Computed values

We ran r2SCAN on tetragonal Sc2ZrRh (P4/mmm) and found that its C11 is 132 GPa, its C12 is 94.2 GPa, its C13 is 73.8 GPa, its C33 is 123 GPa, its C44 is 48.2 GPa and its C66 is 38.4 GPa. We ran r2SCAN on tetragonal Si2BAs (I-42d) and found that its nearest-neighbour Si–B distance is 2.03 Å and its nearest-neighbour Si–As distance is 2.39 Å.